Formula	Case	Method	Remark	Φ<sub>n</sub> (P pointing away from the interface) [eV]	Electron injection barrier at the electrode to which the polarization points [eV]	Depth of the valence-band maximum below the electrode Fermi level (P away from the interface) [eV]	φ<sub>Bp</sub> at the interface where P points from the film into the electrode [eV]
w-AlN(0001) capacitor (Pt(111) electrodes, shorted, V = 0)	8 cation planes thick, fcc Pt strained to fit the film, single domain, with 1/3 O added for each outermost cation at its top interface, polarized away from the top interface	LDA on r2SCAN+rVV10 geometries	the same calculation in HSE06 missed its lab check; an electrode reconstructed; an interface reacted	2.93	3.04	1.39	1.28
shorted metal-ferroelectric-metal structure of Pca2_1 Hf<sub>0.5</sub>Zr<sub>0.5</sub>O<sub>2</sub>(001) with Mo(110) as top and bottom electrodes	8 cation planes thick, ordered alloy, bcc Mo strained to fit the film, abrupt single-domain model, polarization counted from cubic fluorite, with Hf in place of all the outermost cations at its top interface, polarized away from the top interface	PBEsol on r2SCAN+rVV10 geometries	the same calculation in HSE06 missed its lab check	1.31	1.39	2.73	2.65
a shorted capacitor of polar (Pca21) Hf0.5Zr0.5O2 (001) between O-ended IrO2(100) electrodes	8 cation planes thick, ordered alloy, rutile IrO2 strained to fit the film, abrupt single-domain model, polarization counted from cubic fluorite, with 1/2 O added for each outermost cation at its top interface, polarized toward the top interface	HSE06 band edges on the r2SCAN+rVV10 line-up	this method missed its lab check; an electrode reconstructed	4.15	4.87	1.66	0.94
short-circuited Pd/PbZr<sub>0.5</sub>Ti<sub>0.5</sub>O<sub>3</sub>/Pd heterostructure (tetragonal P4mm film, all layers (001)-oriented)	16 cation planes thick, ending in (Zr,Ti)O2 below and PbO above, ordered alloy, fcc Pd strained to fit the film, single domain, polarized away from the top interface	PBEsol with a finer k-mesh on r2SCAN+rVV10 geometries	the same calculation in HSE06 missed its lab check; an interface reacted	1.54	0.37	0.86	2.03